Compound & Space group & Theory & Mean atomic volume [Å^3/atom] \\
\hline
ScInGa$_2$O$_6$ & Cm, #8 & SevenNet-l3i5 (machine-learned potential) & 12.4 \\